1. thermal-mode ALD Mo on Mo(110) (precursor: MoCl5, co-reactant: H2O), doses: 10 Pa for 2 s then 100 Pa for 10 s, with 5 s purges: a mean-field microkinetic model on rev-vdW-DF2 (worse than guessing on published processes) (remark: this model missed its lab check; saturation is unsure, as dense layers rebuild the surface; no growth of Mo, with solid MoO2 favoured; that may be false, as this functional puts deposition too far uphill) net Mo growth per cycle (200 °C) 0.00 atoms/nm², net Mo growth per cycle (300 °C) 0.00 atoms/nm²